Simulation summary

Within DFT (r2SCAN), GaSb (gallium antimonide) (space group No. 216) (under uniaxial tension along [210], all other stress components relaxed) is found to have an ε$_{trans}$ along [001] at ε$_{axial}$ = +1% of -0.4 %, an ε$_{trans}$ along [001] at ε$_{axial}$ = +2.5% of -0.9 %, an ε$_{trans}$ along [001] at ε$_{axial}$ = +5% of -1.8 %, an ε$_{trans}$ along [001] at ε$_{axial}$ = +7.5% of -2.8 %, an ε$_{trans}$ along [001] at ε$_{axial}$ = +10% of -3.8 % and an ε$_{trans}$ along [001] at ε$_{axial}$ = +12.5% of -4.9 %.